Task: estimate the PET-OMAD-S (machine-learned potential) result for Al4N3P (space group Pm-3m).
Answer: GH 137.6 GPa, modulus of elasticity (Hill average) 331.4 GPa, frequency of the highest optical mode at Γ in the computed cell 700.4 cm^-1, Voigt-Reuss-Hill Poisson ratio ν_VRH 0.204, polycrystalline longitudinal elastic wave velocity vl 10.14 km/s and transverse elastic wave velocity in the polycrystal 6.186 km/s

Q: What does r2SCAN meta-GGA give for a substitutional scandium impurity at the molybdenum site (Sc_Mo) (site 1 of 2) in δ-molybdenum mononitride (space group P6_3mc) (1 out of 16)?
A: The density of states N(E) averaged over approximately EF ± 0.4 eV is 0.421 states/eV per atom.

Q: What does r²SCAN+SOC give for Ti2V3W intermetallic (space group R-3m)?
A: The density of states N(E) averaged over approximately EF ± 0.4 eV is 1.636 states/eV per atom.

Task: estimate the r2SCAN meta-GGA result for a (110) slab of Ag3Cu2 intermetallic (space group I4/mmm) (thickness t = 4.0 Å).
Answer: avg. NN distance rNN 2.549 angstrom, distance between the top and bottom atomic planes of the slab 2.077 angstrom and min. internuclear distance 2.335 angstrom

Q: What does WC give for the (110) surface of Ta2CN (space group Cmc21) (12.4 Å film) (remark: doubtful: it includes the strain energy of another functional's geometry)?
A: The surface energy per unit area is 3.04 J m-2.

Q: What does DFT (PBEsol) give for the (110) surface of PtPd5Ag4 (space group P4/mmm) (7.9 Å film)?
A: The surface energy per unit area is 1.60 J m-2.

Q: What does HISS give for neutral interstitial scandium (Sc_i) in Ca4Y3ScTe8 (calcium yttrium scandium telluride) (space group R-3m) (32-atom simulation cell)?
A: The density of states N(E) averaged over approximately EF ± 0.4 eV is 0.372 states/eV per atom.

Task: estimate the GW (G₀W₀@r²SCAN) result for corundum-type indium sulphide.
Answer: calculated largest gap near EF 1.244 eV and calculated ε(lowest unoccupied) − ε(highest occupied) 1.244 eV
In experiments on In2S3 (I41/amd), the band gap is 1.96 eV.

Q: What does DFT (PBEsol) give for a (100) slab of RuFeSi (ruthenium iron silicide) (space group Cmcm) (thickness t = 7.6 Å)?
A: The surface energy per unit area is 2.67 J m-2.

Task: estimate the PET-OMat-S+D3(BJ) (machine-learned potential) result for Hg substituting for Cd in CdZn2Te3 (space group Cc) (1 in 6).
Answer: energy of substitution 0.55 eV

Task: estimate the r2SCAN meta-GGA result for a substitutional platinum impurity at the titanium site (Pt_Ti) (3-fold site) in C2SiTi3 (space group P6_3/mmc) (1 out of 24).
Answer: energy of substitution 3.05 eV

Task: estimate the DFT-LDA result for a (10-10) slab of La2Sc intermetallic (space group R32) (thickness t = 3.6 Å).
Answer: density of states N(E) averaged over approximately EF ± 0.2 eV 2.430 states/eV per atom